Calculated properties

r²SCAN+rVV10 run on single Mn adatom on suspended graphene with a 555-777 divacancy (3 pentagons, 3 heptagons) (remark: this method missed its lab check; a lower path may be missing) finished: ΔE_TS for atom permeation, referenced to the gas-phase atom = 1.45 eV, formation energy of the pass-through transition state, referenced to bulk Mn = 4.90 eV, relative energy of the pass-through transition state (zero: adatom on pristine sheet) = 1.86 eV